Formula; Case; Theory; Remark; Energy of molecular adsorption, with negative values meaning bound [eV]
bare W(110) slab; "(cyclopentadienyl)tris(dimethylamido)hafnium adsorbed on a full inhibitor layer of 1,2,4-triazole (bound by triazole → C2H3N3*; 2.7 per nm²), 1.48 nm² cell"; r2SCAN+rVV10; not checked against measurements; -1.21
methylated a-SiO2 slab modeling SiOCH, bearing 2.8 Si-CH3 groups and 1.4 OH groups per nm²; methoxo(methyl)bis(methylcyclopentadienyl)hafnium adsorbed, 1.45 nm² cell; optB88-vdW//r2SCAN+rVV10; "not checked against measurements; one patch of a glass that a learned potential made; the slab may have a lower form"; -1.32
bare Ru(0001) slab; "isopropoxodimethylaluminium adsorbed on a full inhibitor layer of (dimethylamino)trimethylsilane (bound by SiMe3(NMe2) → SiC5H14N* + ½ H2; 1.9 per nm²), less one molecule per cell,, 1.57 nm² cell"; rev-vdW-DF2//r2SCAN+rVV10; not checked against measurements; -1.84
amorphous Si3N4 with 4.3 NH2 and 4.3 NH per nm²; "bis(acetylacetonato)dioxomolybdenum adsorbed on a full inhibitor layer of acetylacetone (enol) (bound by Hacac + NH2* → C5H7O2* + NH3; 3.4 per nm²), 1.16 nm² cell"; optB88-vdW//r2SCAN+rVV10; "not checked against measurements; crowded by its periodic images; one patch of a glass that a learned potential made; the slab has a lower form"; -1.33
a-Al2O3 with an OH site density of 7.2 sites/nm²; "WF6 adsorbed on a full inhibitor layer of acetic acid (bound by AcOH + OH* → C2H3O2* + H2O; 5.4 per nm²), less one molecule per cell,, 1.11 nm² cell"; r2SCAN+rVV10; "not checked against measurements; one patch of a glass that a learned potential made; the reference layer relaxed to a lower form; the slab has a lower form"; -0.55
bare TiN(100) surface; "bis(ethylcyclopentadienyl)ruthenium adsorbed on a full inhibitor layer of trimethoxy(propyl)silane (bound by Si(nPr)(OMe)3 → SiC5H13O2* + CH3O*; 1.7 per nm²), less one molecule per cell,, 1.78 nm² cell"; r2SCAN+rVV10; "not checked against measurements; its electronic state is in doubt"; -1.08